[binary-encounter-Bethe (BEB) theory on G0W0 levels//ωB97X-D3(BJ)] gaseous GeMeCl3, name: trichloro(methyl)germane (remark: not checked against measurements): total electron-impact ionization cross section at 100 eV = 15.4 Å², total electron-impact ionization cross section at 200 eV = 11.8 Å², total electron-impact ionization cross section at 500 eV = 6.73 Å², total electron-impact ionization cross section at 1000 eV = 4.02 Å²
[binary-encounter-Bethe (BEB) theory on G0W0 levels//ωB97X-D3(BJ)] gaseous GaH2Cl, name: chlorodihydridogallium (remark: not checked against measurements): total electron-impact ionization cross section at 100 eV = 7.03 Å², total electron-impact ionization cross section at 200 eV = 5.65 Å², total electron-impact ionization cross section at 500 eV = 3.49 Å², total electron-impact ionization cross section at 1000 eV = 2.20 Å²
[binary-encounter-Bethe (BEB) theory on G0W0 levels//ωB97X-D3(BJ)] gaseous ZrCl3I, name: trichloroiodozirconium (remark: not checked against measurements): total electron-impact ionization cross section at 100 eV = 18.3 Å², total electron-impact ionization cross section at 200 eV = 13.9 Å², total electron-impact ionization cross section at 500 eV = 7.87 Å², total electron-impact ionization cross section at 1000 eV = 4.70 Å²
[binary-encounter-Bethe (BEB) theory on G0W0 levels//ωB97X-D3(BJ)] gaseous GeF3(NH2), name: aminotrifluorogermane (remark: not checked against measurements): total electron-impact ionization cross section at 100 eV = 8.43 Å², total electron-impact ionization cross section at 200 eV = 7.48 Å², total electron-impact ionization cross section at 500 eV = 4.81 Å², total electron-impact ionization cross section at 1000 eV = 3.03 Å²
[binary-encounter-Bethe (BEB) theory on G0W0 levels//ωB97X-D3(BJ)] gaseous MoCl5(OH), name: pentachloro(hydroxo)molybdenum (remark: not checked against measurements): total electron-impact ionization cross section at 100 eV = 23.3 Å², total electron-impact ionization cross section at 200 eV = 18.2 Å², total electron-impact ionization cross section at 500 eV = 10.5 Å², total electron-impact ionization cross section at 1000 eV = 6.35 Å²
[binary-encounter-Bethe (BEB) theory on G0W0 levels//ωB97X-D3(BJ)] gaseous MgBr(OH), name: bromo(hydroxo)magnesium (remark: not checked against measurements): total electron-impact ionization cross section at 100 eV = 8.56 Å², total electron-impact ionization cross section at 200 eV = 6.55 Å², total electron-impact ionization cross section at 500 eV = 3.75 Å², total electron-impact ionization cross section at 1000 eV = 2.25 Å²
[binary-encounter-Bethe (BEB) theory on G0W0 levels//ωB97X-D3(BJ)] gaseous CH2(SiH3)2, name: 1,3-disilapropane (remark: not checked against measurements): total electron-impact ionization cross section at 100 eV = 11.1 Å², total electron-impact ionization cross section at 200 eV = 8.30 Å², total electron-impact ionization cross section at 500 eV = 4.63 Å², total electron-impact ionization cross section at 1000 eV = 2.75 Å²
[binary-encounter-Bethe (BEB) theory on G0W0 levels//ωB97X-D3(BJ)] gaseous BH2Br, name: bromoborane (remark: not checked against measurements): total electron-impact ionization cross section at 100 eV = 6.47 Å², total electron-impact ionization cross section at 200 eV = 4.85 Å², total electron-impact ionization cross section at 500 eV = 2.72 Å², total electron-impact ionization cross section at 1000 eV = 1.62 Å²
[binary-encounter-Bethe (BEB) theory on G0W0 levels//ωB97X-D3(BJ)] gaseous PdOBr, name: bromooxopalladium (remark: not checked against measurements): total electron-impact ionization cross section at 100 eV = 10.9 Å², total electron-impact ionization cross section at 200 eV = 8.91 Å², total electron-impact ionization cross section at 500 eV = 5.39 Å², total electron-impact ionization cross section at 1000 eV = 3.31 Å²
[binary-encounter-Bethe (BEB) theory on G0W0 levels//ωB97X-D3(BJ)] gaseous AlBr3(SMe2), name: tribromo(dimethyl sulfide)aluminium (remark: not checked against measurements): total electron-impact ionization cross section at 100 eV = 23.9 Å², total electron-impact ionization cross section at 200 eV = 17.9 Å², total electron-impact ionization cross section at 500 eV = 10.0 Å², total electron-impact ionization cross section at 1000 eV = 5.95 Å²
[binary-encounter-Bethe (BEB) theory on G0W0 levels//ωB97X-D3(BJ)] gaseous ZrOCl2, name: dichlorooxozirconium (remark: not checked against measurements): total electron-impact ionization cross section at 100 eV = 12.3 Å², total electron-impact ionization cross section at 200 eV = 9.78 Å², total electron-impact ionization cross section at 500 eV = 5.75 Å², total electron-impact ionization cross section at 1000 eV = 3.48 Å²